WC gives a neutral vacancy on the Rb sublattice (VRb) (site 2 of 2) in Rb2TlInO4 (space group P2/m, No. 10) (32-site supercell) a total spin magnetic moment of the cell of 1 μ_B and a max. atomic spin moment ms of 0.080 μ_B.
r²SCAN+D3(BJ) predicts that TiSnS3Se (space group Pm, No. 6) has a formation enthalpy of -1.0 eV/atom.